Calculated properties

Calculations on Ta8V (space group I4/mmm) with SevenNet-l3i5 (machine-learned potential) yield a Hill shear modulus of 21.70 GPa, a VRH Young's modulus of 62.74 GPa, a second-order elastic constant C11 of 234.0 GPa, a second-order elastic constant C12 of 166.1 GPa, a second-order elastic constant C13 of 171.3 GPa and a second-order elastic constant C33 of 235.0 GPa.